- Ti2V3C4 (C2/m): DFT-r2SCAN V/N 10.3 Å^3/atom